Simulation summary

crystal & case & functional & remark & FS energy vs. lone neutral passivated center and H$_2$S(g) [eV] \\
\hline
a Si dangling bond (backed by three O) near the interface of SiO2 on the polar faces of 4H-SiC & 4.6 Å into the amorphous SiO2 from interface 1, the Si face, (0001), of 4H-SiC against SiO2, total charge 0, reaction: Si-H + H2S → Si-SH + H2 & RPBE & one path at one site in one model; an end point may not be fully relaxed; the path dips below its end; the products have a lower arrangement; not checked against measurements & 0.78 \\